Calculated properties

r²SCAN+U predicts that Li4Fe2SiO7 (P-1) has a V/N of 8.4 Å³/atom.